Task: estimate the r2SCAN + Landauer transport result for the fcc Ir(111) / 3.5 Si atoms per nm² / fcc Ir(111) junction (listed from the bottom up, close-packed rows parallel, the two leads aligned) (remark: this method missed its lab check on sharp joins of pure metals; an idealized interface).
Answer: ASR (area-specific resistance) 0.313 fΩ m², mean electron reflectance 37.1 % and G/A (Landauer) 1.185 ×10¹⁵ S/m²

Task: estimate the LAK + Landauer transport result for a contact between two (111) faces of Al$_3$Sc in the L12 structure with 8.1 boron atoms per square nanometer in between (written bottom/top, close-packed rows ∥, the two leads aligned with each other) (remark: the same calculation in r2SCAN missed its lab check on sharp joins of pure metals; an idealized interface; a lower structure may exist).
Answer: ASR (area-specific resistance) 1.74 fΩ m², mean electron reflectance 48.4 % and G/A (Landauer) 0.2784 ×10¹⁵ S/m²

Q: What does r2SCAN + Landauer transport give for the C11b MoSi2(110) / about 10 Å of melt-quenched TaN / C11b MoSi2(110) junction (best of 3 small samples by total energy, bottom/middle/top order, close-packed rows ∥ close-packed rows) (remark: this method missed its lab check on sharp joins of pure metals; a learned potential made the glass; sensitive to the cell, as the crystal has few channels)?
A: The ASR (area-specific resistance) is 16.1 fΩ m², the mean electron reflectance is 64.8 % and the G/A (Landauer) is 0.04021 ×10¹⁵ S/m².

Task: estimate the LAK + Landauer transport result for the hcp Ru(0001) / 7 atomic planes of Ta-terminated rock-salt TaN(111) / hcp Ru(0001) junction (listed from the bottom up, matched at 4:3:4 surface cells, strained by up to 0.3%, each crystal's close-packed rows turned from the last one's by 30° then 30°) (remark: the same calculation in r2SCAN missed its lab check on sharp joins of pure metals; an idealized interface).
Answer: ASR (area-specific resistance) 1.20 fΩ m², mean electron reflectance 66.7 % and G/A (Landauer) 0.5559 ×10¹⁵ S/m²

Task: estimate the PBEsol + Landauer transport result for the (130) twin boundary in TiSi$_2$ with the C54 structure (a < b < c setting) (remark: the same calculation in r2SCAN missed its lab check on pure metals' clean boundaries).
Answer: ASR (area-specific resistance) 2.02 fΩ m², mean electron reflectance 55.7 % and G/A (Landauer) 0.2762 ×10¹⁵ S/m²

Q: What does r2SCAN + Landauer transport give for the bcc W Σ3[1$\bar{1}$0](44$\bar{5}$)/($\bar{2}$$\bar{2}$7) ATGB (remark: this method missed its lab check; may not be converged)?
A: The ASR (area-specific resistance) is 1.14 fΩ m², the mean electron reflectance with the (44$\bar{5}$) grain as the incident side is 48.8 %, the mean electron reflectance with the ($\bar{2}$$\bar{2}$7) grain as the incident side is 50.0 % and the G/A (Landauer) is 0.4318 ×10¹⁵ S/m².

Task: estimate the PBEsol + Landauer transport result for the (104)[010] symmetric tilt grain boundary in C11b MoSi2 (remark: the same calculation in r2SCAN missed its lab check on pure metals' clean boundaries; sensitive to the cell, as the crystal has few channels).
Answer: ASR (area-specific resistance) 11.8 fΩ m², mean electron reflectance 64.7 % and G/A (Landauer) 0.05500 ×10¹⁵ S/m²

Q: What does PBEsol + SOC + Landauer transport give for the (10$\bar{1}$5)[1$\bar{2}$10] symmetric tilt GB in hcp Re (remark: the same calculation in r2SCAN missed its lab check; may depend on the cell's size)?
A: The ASR (area-specific resistance) is 1.47 fΩ m², the mean electron reflectance is 60.3 % and the G/A (Landauer) is 0.4094 ×10¹⁵ S/m².

Q: What does r2SCAN + Landauer transport give for the fcc Cu(111)/C (7.5 atoms/nm²)/fcc Cu(111) interface (order bottom → top, close-packed rows parallel, leads in twin relation) (remark: this method missed its lab check on sharp joins of pure metals; an idealized interface; a lower structure may exist)?
A: The ASR (area-specific resistance) is 0.567 fΩ m², the mean electron reflectance is 38.8 % and the G/A (Landauer) is 0.6833 ×10¹⁵ S/m².

Task: estimate the PBEsol + Landauer transport result for a junction of two bcc Mo(001) electrodes separated by O at 28.5 atoms per nm² (sequence from the lowest layer up, close-packed atomic rows parallel to each other) (remark: the same calculation in r2SCAN missed its lab check on sharp joins of pure metals; an idealized interface; a lower structure may exist).
Answer: ASR (area-specific resistance) 7.39 fΩ m², mean electron reflectance 90.4 % and G/A (Landauer) 0.1223 ×10¹⁵ S/m²

Q: What does r2SCAN + Landauer transport give for the Al-terminated θ-CuAl2(110) / 3.3 F atoms per nm² / Al2-terminated θ-CuAl2(110) junction (listed from the bottom up, close-packed rows parallel) (remark: this method missed its lab check on sharp joins of pure metals; an idealized interface)?
A: The ASR (area-specific resistance) is 0.334 fΩ m², the mean electron reflectance is 23.0 % and the G/A (Landauer) is 0.6893 ×10¹⁵ S/m².

Q: What does PBEsol + Landauer transport give for the bcc W(110)/bcc W(110) contact with an hcp Ti(0001) interlayer (4 atomic planes) (stack given from the bottom up, 15/14/15 in-plane cell matching, maximum strain 1.3%, parallel close-packed rows) (remark: the same calculation in r2SCAN missed its lab check on sharp joins of pure metals; an idealized interface)?
A: The ASR (area-specific resistance) is 2.99 fΩ m², the mean electron reflectance is 72.7 % and the G/A (Landauer) is 0.2433 ×10¹⁵ S/m².

Q: What does PBEsol + Landauer transport give for the asymmetric 35.4° grain boundary (1 -4 1)/(-11 -4 5) (Σ27) in CsCl-type OsAl (remark: the same calculation in r2SCAN missed its lab check on pure metals' clean boundaries)?
A: The ASR (area-specific resistance) is 1.72 fΩ m², the mean electron reflectance with the (1 $\bar{4}$ 1) grain as the incident side is 69.3 %, the mean electron reflectance with the ($\bar{1}$1 $\bar{4}$ 5) grain as the incident side is 70.3 % and the G/A (Landauer) is 0.4051 ×10¹⁵ S/m².

Q: What does PBEsol + Landauer transport give for 3.5 O atoms per nm² between two hcp Ru(0001) crystals (sequence from the lowest layer up, close-packed atomic rows parallel to each other) (remark: the same calculation in r2SCAN missed its lab check on sharp joins of pure metals; an idealized interface)?
A: The ASR (area-specific resistance) is 0.198 fΩ m², the mean electron reflectance is 25.1 % and the G/A (Landauer) is 1.266 ×10¹⁵ S/m².

Task: estimate the LAK + Landauer transport result for the asymmetric 26.5° grain boundary (7 -12 4)/(-13 -6 2) (Σ19) in fcc Rh (remark: the same calculation in r2SCAN missed its lab check).
Answer: ASR (area-specific resistance) 0.401 fΩ m², mean electron reflectance with the (7 $\bar{1}$2 4) grain as the incident side 48.2 %, mean electron reflectance with the ($\bar{1}$3 $\bar{6}$ 2) grain as the incident side 49.0 % and G/A (Landauer) 1.211 ×10¹⁵ S/m²

Task: estimate the LAK + Landauer transport result for the asymmetric 48.9° grain boundary (1 -4 0)/(-10 -2 7) (Σ51) in CsCl-type ScAl (remark: the same calculation in r2SCAN missed its lab check on pure metals' clean boundaries; a lower structure may exist; may depend on the cell's size).
Answer: ASR (area-specific resistance) 4.31 fΩ m², mean electron reflectance with the (1 $\bar{4}$ 0) grain as the incident side 61.5 %, mean electron reflectance with the ($\bar{1}$0 $\bar{2}$ 7) grain as the incident side 62.0 % and G/A (Landauer) 0.1430 ×10¹⁵ S/m²

Q: What does LAK + Landauer transport give for the Σ3 (110)/(114)[1-10] asymmetric tilt grain boundary in fluorite NiSi2 (remark: the same calculation in r2SCAN missed its lab check on pure metals' clean boundaries)?
A: The ASR (area-specific resistance) is 3.79 fΩ m², the mean electron reflectance with the (110) grain as the incident side is 66.4 %, the mean electron reflectance with the (114) grain as the incident side is 65.9 % and the G/A (Landauer) is 0.1747 ×10¹⁵ S/m².

Q: What does LAK + Landauer transport give for the Rh-substituted (Al site) asymmetric 52.2° Σ75 (3 $\bar{4}$ 0)/(2 $\bar{1}$1 10) boundary in RhAl (CsCl type) (minimum-energy configuration among those tested, 3.01 antisite atoms/nm²) (remark: the same calculation in r2SCAN missed its lab check on pure metals' clean boundaries)?
A: The ASR (area-specific resistance) is 5.27 fΩ m², the mean electron reflectance with the (3 $\bar{4}$ 0) grain as the incident side is 68.2 %, the mean electron reflectance with the (2 $\bar{1}$1 10) grain as the incident side is 68.0 % and the G/A (Landauer) is 0.1291 ×10¹⁵ S/m².

Q: What does LAK + Landauer transport give for the Σ59 (7-13)[11-2] symmetric tilt grain boundary in fluorite CoSi2 (remark: the same calculation in r2SCAN missed its lab check on pure metals' clean boundaries; a lower structure may exist)?
A: The ASR (area-specific resistance) is 2.08 fΩ m², the mean electron reflectance is 62.3 % and the G/A (Landauer) is 0.2990 ×10¹⁵ S/m².

Task: estimate the r2SCAN + Landauer transport result for the CsCl-type NiAl(110) / 12.1 F atoms per nm² / CsCl-type NiAl(110) junction (listed from the bottom up, close-packed rows parallel) (remark: this method missed its lab check on sharp joins of pure metals; an idealized interface; a lower structure may exist).
Answer: ASR (area-specific resistance) 3.06 fΩ m², mean electron reflectance 75.8 % and G/A (Landauer) 0.2481 ×10¹⁵ S/m²

Q: What does PBEsol + Landauer transport give for the a fault with a vector of about [0.67 -0.67 0.5], which began as the antiphase boundary on (1 1 0) with displacement vector 1/2[1 -1 1] in CsCl-type IrAl (remark: the same calculation in r2SCAN missed its lab check on pure metals' clean boundaries; it slid to another displacement vector as it relaxed)?
A: The ASR (area-specific resistance) is 6.98 fΩ m², the mean electron reflectance is 69.4 % and the G/A (Landauer) is 0.09940 ×10¹⁵ S/m².

Task: estimate the r2SCAN + Landauer transport result for the Σ29 (423)[11-2] symmetric tilt grain boundary in fcc Au (remark: this method missed its lab check).
Answer: ASR (area-specific resistance) 0.309 fΩ m², mean electron reflectance 21.1 % and G/A (Landauer) 0.6828 ×10¹⁵ S/m²

Q: What does LAK + Landauer transport give for the (10$\bar{1}$2)[1$\bar{2}$10] symmetric tilt GB in hcp Os (remark: the same calculation in r2SCAN missed its lab check)?
A: The ASR (area-specific resistance) is 0.833 fΩ m², the mean electron reflectance is 54.2 % and the G/A (Landauer) is 0.6506 ×10¹⁵ S/m².

Task: estimate the PBEsol + Landauer transport result for 7 atomic planes of B1 TiN(111), N-terminated, between CsCl-type RhAl(110) electrodes (bottom layer first, near-coincidence cell with 6, 10 and 6 surface unit cells, strain no more than 1.7%, twist angles between neighbouring crystals' close-packed directions θ$_1$ = 19°, θ$_2$ = 19°) (remark: the same calculation in r2SCAN missed its lab check on sharp joins of pure metals; an idealized interface).
Answer: ASR (area-specific resistance) 5.02 fΩ m², mean electron reflectance 67.6 % and G/A (Landauer) 0.1346 ×10¹⁵ S/m²

Q: What does r2SCAN + Landauer transport give for the Σ67 (776)[1-10] symmetric tilt grain boundary in bcc Ta (remark: this method missed its lab check; may depend on the cell's size; may not be converged)?
A: The ASR (area-specific resistance) is 0.899 fΩ m², the mean electron reflectance is 60.7 % and the G/A (Landauer) is 0.6756 ×10¹⁵ S/m².

Task: estimate the r2SCAN + Landauer transport result for the bcc Mo(110) / CsCl-type ScAl(110) junction (listed from the bottom up, matched at 9:4 surface cells, strained by up to 0.4%, each crystal's close-packed rows turned from the last one's by 19°) (remark: this method missed its lab check on sharp joins of pure metals; an idealized interface).
Answer: ASR (area-specific resistance) 3.25 fΩ m², average probability that an electron coming from the lower Mo is reflected 82.8 %, mean R for electrons entering the interface from the upper ScAl 47.6 % and G/A (Landauer) 0.2005 ×10¹⁵ S/m²

Q: What does PBEsol + SOC + Landauer transport give for the Ta-terminated rock-salt TaN(111) / bcc W(110) junction (layers listed bottom to top, 5:6 commensurate supercell, up to 1% strain, close-packed directions misaligned by 19° between successive crystals) (remark: the same calculation in r2SCAN missed its lab check on sharp joins of pure metals; an idealized interface)?
A: The ASR (area-specific resistance) is 1.90 fΩ m², the mean probability of reflection for electrons arriving from the underlying TaN is 77.9 %, the electron reflection coefficient R (mean), top W side incidence is 54.0 % and the G/A (Landauer) is 0.3479 ×10¹⁵ S/m².

Q: What does PBEsol + Landauer transport give for the bcc W(110) / FeB-type TiSi(010) junction (layers listed bottom to top, 9:2 commensurate supercell, up to 2.5% strain, close-packed directions misaligned by 4° between successive crystals) (remark: the same calculation in r2SCAN missed its lab check on sharp joins of pure metals; an idealized interface)?
A: The ASR (area-specific resistance) is 5.10 fΩ m², the average probability that an electron coming from the lower W is reflected is 85.0 %, the mean R for electrons entering the interface from the upper TiSi is 50.0 % and the G/A (Landauer) is 0.1323 ×10¹⁵ S/m².

Q: What does r2SCAN + Landauer transport give for the Au-rich antiphase boundary on (1 1 1) with displacement vector 1/2[1 0 0] in fluorite AuAl2 (remark: this method missed its lab check on pure metals' clean boundaries)?
A: The ASR (area-specific resistance) is 0.954 fΩ m², the mean electron reflectance is 41.9 % and the G/A (Landauer) is 0.4389 ×10¹⁵ S/m².

Task: estimate the LAK + Landauer transport result for the fcc Cu(111) / 4 atomic planes of hcp Ti(0001) / hcp Ru(0001) junction (bottom layer first, near-coincidence cell with 19, 13 and 16 surface unit cells, strain no more than 2.4%, twist angles between neighbouring crystals' close-packed directions θ$_1$ = 10°, θ$_2$ = 14°) (remark: the same calculation in r2SCAN missed its lab check on sharp joins of pure metals; an idealized interface).
Answer: ASR (area-specific resistance) 4.60 fΩ m², average probability that an electron coming from the lower Cu is reflected 83.3 %, electron reflection coefficient R (mean), top Ru side incidence 88.7 % and G/A (Landauer) 0.1872 ×10¹⁵ S/m²

Task: estimate the LAK + Landauer transport result for the Σ11 (332)[1-10] symmetric tilt grain boundary in CsCl-type RuAl (remark: the same calculation in r2SCAN missed its lab check on pure metals' clean boundaries).
Answer: ASR (area-specific resistance) 1.40 fΩ m², mean electron reflectance 66.0 % and G/A (Landauer) 0.4705 ×10¹⁵ S/m²

Q: What does PBEsol + Landauer transport give for the F-decorated interface (6.7 F/nm²) between two C40 TaSi$_2$(0001) crystals (sequence from the lowest layer up, close-packed atomic rows parallel to each other) (remark: the same calculation in r2SCAN missed its lab check on sharp joins of pure metals; an idealized interface)?
A: The ASR (area-specific resistance) is 5.23 fΩ m², the mean electron reflectance is 64.7 % and the G/A (Landauer) is 0.1237 ×10¹⁵ S/m².